We ran r2SCAN+rVV10 on LaRbGeSe₄ [P2₁] and found that its electron density of states mass is 1.2 m_e, its effective density of conduction states at 300 K is 3.3e+19 per cm³, its distance to the next conduction band is 0.23 eV, its hole mass is 0.67 m_e, its hole density of states mass is 1.7 m_e and its effective density of valence states at 300 K is 5.4e+19 per cm³. When TlCu2Br3 [Cmcm] is calculated with r2SCAN+rVV10, the electron density of states mass is 0.58 m_e, the effective density of conduction states at 300 K is 1.1e+19 per cm³, the distance to the next conduction band is 0.44 eV, the hole mass is 2.8 m_e, the hole density of states mass is 4.3 m_e and the effective density of valence states at 300 K is 2.2e+20 per cm³. We ran r2SCAN+rVV10 on C6H5N5 [P-1] and found that its electron density of states mass is 7.3 m_e, its effective density of conduction states at 300 K is 5e+20 per cm³, its distance to the next conduction band is 0.02 eV, its hole mass is 16 m_e, its hole density of states mass is 14 m_e and its effective density of valence states at 300 K is 1.3e+21 per cm³. When Bi₂LiCl₇ [P1̄] is calculated with r2SCAN+rVV10, the electron density of states mass is 1.0 m_e, the effective density of conduction states at 300 K is 2.7e+19 per cm³, the distance to the next conduction band is 0.41 eV, the hole mass is 2.0 m_e, the hole density of states mass is 3.4 m_e and the effective density of valence states at 300 K is 1.6e+20 per cm³. When BiCaRbBr₆ [P312] is calculated with r2SCAN+rVV10, the electron density of states mass is 1.6 m_e, the effective density of conduction states at 300 K is 5e+19 per cm³, the distance to the next conduction band is 0.29 eV, the hole mass is 8.8 m_e, the hole density of states mass is 8.6 m_e and the effective density of valence states at 300 K is 6.3e+20 per cm³. When Ac₂YTl₃S₆ [C2/m] is calculated with r2SCAN+rVV10, the electron density of states mass is 1.6 m_e, the effective density of conduction states at 300 K is 5.2e+19 per cm³, the distance to the next conduction band is 0.17 eV, the hole mass is 0.41 m_e, the hole density of states mass is 0.42 m_e and the effective density of valence states at 300 K is 6.9e+18 per cm³. We ran r2SCAN+rVV10 on ScTbTl₂Te₄ [P2/m] and found that its electron density of states mass is 1.7 m_e, its effective density of conduction states at 300 K is 5.7e+19 per cm³, its distance to the next conduction band is 0.11 eV, its hole mass is 0.20 m_e, its hole density of states mass is 0.21 m_e and its effective density of valence states at 300 K is 2.4e+18 per cm³. When TiHfLi₄O₆ [C2] is calculated with DFT (r2SCAN), the electron density of states mass is 3.5 m_e, the effective density of conduction states at 300 K is 1.7e+20 per cm³, the distance to the next conduction band is 0.12 eV, the hole mass is 2.1 m_e, the hole density of states mass is 6.0 m_e and the effective density of valence states at 300 K is 3.7e+20 per cm³. We ran DFT (r2SCAN) on TcBa₂F₈ [C2/m] and found that its electron density of states mass is 24 m_e, its effective density of conduction states at 300 K is 2.9e+21 per cm³, its distance to the next conduction band of its spin is 0.12 eV, its distance to the conduction bottom of the other spin is 1.14 eV, its hole mass is 30 m_e and its hole density of states mass is 16 m_e. When GeAs₂Te₄ [Pnma] is calculated with r2SCAN+rVV10, the electron density of states mass is 1.4 m_e, the effective density of conduction states at 300 K is 4e+19 per cm³, the distance to the next conduction band is 0.00 eV, the hole mass is 0.57 m_e, the hole density of states mass is 1.1 m_e and the effective density of valence states at 300 K is 2.9e+19 per cm³. When MnRh5Se8 [F-43m] is calculated with DFT (r2SCAN), the electron density of states mass is 0.76 m_e, the effective density of conduction states at 300 K is 1.7e+19 per cm³, the distance to the next conduction band of its spin is 0.12 eV, the distance to the conduction bottom of the other spin is 0.43 eV, the hole mass is 1.1 m_e and the hole density of states mass is 2.7 m_e. We ran r2SCAN+U on CoRuF5 [C2/c] and found that its electron density of states mass is 20 m_e, its effective density of conduction states at 300 K is 2.3e+21 per cm³, its distance to the next conduction band of its spin is 0.00 eV, its hole mass is 7.8 m_e, its hole density of states mass is 18 m_e and its effective density of valence states at 300 K is 1.9e+21 per cm³.